Calculated properties

At the r2SCAN+U level, AlF7Mn (P2_1/c, No. 14) shows an average voltage vs. Li down to 1.5 V of 3.38 V, a capacity for lithium uptake on discharge to 1.5 V of 499 mAh/g and a relative volume change upon reaction with lithium down to 1.5 V of 23 %. At the r2SCAN+U level, As2Co2O7 (P-31m, No. 162) shows an average voltage vs. Li down to 1.5 V of 2.75 V, a capacity for lithium uptake on discharge to 1.5 V of 371 mAh/g, a relative volume change upon reaction with lithium down to 1.5 V of 17 % and a share of the capacity that could be charge-compensated by complete reduction of cobalt of 76 %.